First-principles data

| formula | symmetry | case | method | remark | result |
|---|---|---|---|---|---|
| CaCuF5 | P-1 | Na incorporated on the Ca sublattice, 1 in 4 | PBEsol | not the ground state | average of the 7 shortest interatomic distances from the doping site 2.383 Å |
| TiRuO3 | P2_1/m | Pt incorporated on the Ti sublattice, 1 in 8 | r2SCAN | doubtful: a label or description may not fit the structure that was computed | average of the 7 shortest interatomic distances from the doping site 2.370 Å |
| triclinic BiTaO4 | - | Mo incorporated on the Bi sublattice (site 2 of 2), 1 in 4 | PBEsol | - | average of the 7 shortest interatomic distances from the doping site 2.239 Å; ΔV_atom/V_atom -4.070 % |
| CaAl2O4 | P2_1/m | Ag incorporated on the Ca sublattice, 1 in 4 | HSE06 | doubtful: the result may have an error that comes from the set-up or the analysis | average of the 7 shortest interatomic distances from the doping site 2.466 Å |